Computed values

compound, symmetry, functional, remark, result
B2NP, P3m1, PBEsol on HSE06 bands + spin-orbit coupling, doubtful, "in-plane (ab) hole mobility at 300 K 528.4 cm²/(V s); longitudinal hole mobility μ_h (along the stress, T = 300 K) 528.4 cm²/(V s); μ_p (⊥ stress, avg., 300 K) 410.6 cm²/(V s)"
ordered Ga0.5Al0.5P, P3m1, PBEsol on HSE06 bands + spin-orbit coupling, -, "in-plane (ab) hole mobility at 300 K 192.3 cm²/(V s); c-axis hole mobility at 300 K 116.2 cm²/(V s); average hole drift mobility in the plane of strain at 300 K 192.3 cm²/(V s); μ_h,⊥ (⊥ to strained plane, T = 300 K) 116.2 cm²/(V s)"
GaBNP, P3m1, PBEsol on HSE06 bands + spin-orbit coupling, -, "in-plane (ab) hole mobility at 300 K 269.0 cm²/(V s); c-axis hole mobility at 300 K 79.01 cm²/(V s); average hole drift mobility in the plane of strain at 300 K 269.0 cm²/(V s); μ_h,⊥ (⊥ to strained plane, T = 300 K) 79.01 cm²/(V s)"